{"compound": "SnSi5C6", "space_group": "Pm, No. 6", "system": "ε_biax = -0.75% in the (001) plane", "method": "GFN1-xTB (tight binding)", "calculated band gap E_g [eV]": 1.65}
{"compound": "Hf2SnSe6", "space_group": "P-3m1, No. 164", "method": "rev-vdW-DF2", "formation energy from the elements [eV/atom]": -1.01}
{"compound": "palladium (Pd)", "method": "GGA-PBE", "bulk modulus B_0 [GPa]": 170, "measured": "bulk modulus 184 GPa (fcc)"}
{"compound": "ScCu4In3O8", "space_group": "C2/m, No. 12", "system": "ε_biax = +1.6% in the (001) plane", "method": "GGA-PBE", "longest center-to-vertex distance in the Sc coordination polyhedron [angstrom]": 2.168, "strain component in the direction normal to (001) [%]": -1.704}